DFT results

Sr3RhC3P2N in Pm was studied in AM05 (remark: doubtful: it includes the strain energy of another functional's geometry), where its heat of formation equals -0.28 eV per atom.